Computed values

- Hf₂TiMo₃N₆ (space group No. 1): DFT-PBEsol mean density of states in a window of roughly ±0.4 eV centred on EF 0.298 states/eV per atom
- alpha-V₂O₅ (space group No. 59), hydrogen-for-oxygen substitution (1-fold site), 1 in 20: DFT-r2SCAN (remark: doubtful: the cell isn't fully relaxed) energy of substitution 3.15 eV
- Y₆RuGa₂ (space group No. 157), neutral ruthenium-on-gallium antisite defect, 27-atom cell: DFT-r2SCAN (remark: doubtful: the average over energy may be far from the value at the Fermi level itself, and can even change the other way) mean density of states in a window of roughly ±0.4 eV centred on EF 0.913 states/eV per atom
- Sc3Te2Se2 (space group C2/m): DFT-PBEsol lowest optical phonon frequency at Γ (imaginary shown as negative) 71.35 cm-1
- La₂Pd₃InSn₄ (space group No. 115), neutral vacancy on the tin sublattice (site 2 of 3), 30-atom cell: DFT-r2SCAN average outward movement of the atoms coordinating the defect site -0.021 angstrom, maximum host-atom displacement Δr_max 0.084 angstrom
- Sc₂BiTe (112̄0) surface (space group No. 166), 4.2 Å film: DFT-PBEsol mean density of states in a window of roughly ±0.2 eV centred on EF 0.861 states/eV per atom
- MgTa₂Pd₉ (space group No. 123): DFT-r2SCAN mean density of states in a window of roughly ±0.4 eV centred on EF 0.445 states/eV per atom
- Rb2MgClBr3 (space group Immm), (100) surface, 10.0 Å film: HSE12+SOC CBM depth below vacuum 1.60 eV
- Pd₄Cu₅ (space group No. 71): MGGAC mean density of states in a window of roughly ±0.4 eV centred on EF 0.511 states/eV per atom
- BaAuZn₂Si (space group No. 107), aluminum-for-zinc substitution, 1 in 10: PET-OMAD-S (machine-learned potential) energy of substitution -0.29 eV
- Sc5Ru4In (space group P4/mmm), (110) surface, 4.5 Å film: DFT-HSE06 vacuum work function 3.46 eV
- La₂PdCuGe₂ (space group No. 187), neutral vacancy on the copper sublattice, 24-atom cell, from the pure elements: r2SCAN+SOC defect formation energy 1.02 eV
- La₃Sn₄Bi (space group No. 140), germanium-for-bismuth substitution, 1 in 4: DFT-PBEsol energy of substitution -0.03 eV
- IrNi7 (space group Fm-3m): DFT-PBEsol cell length a 7.050 angstrom
- BaSrRhGe (space group R3m), (11-20) surface, 4.3 Å film: DFT-HSE06 (remark: doubtful: it includes the strain energy of another functional's geometry) E_surf 0.54 J/m²
- Co₃PtPd₂, (100) film, about 11 Å thick (on the ordered crystal's own axes), with Cu for the outermost Pd: DFT-r2SCAN mean density of states in a window of roughly ±0.2 eV centred on EF 0.720 states/eV per atom, spin polarisation of the electronic states near the Fermi level -63.44 %, largest single-site spin moment (m_max) 2.145 Bohr magnetons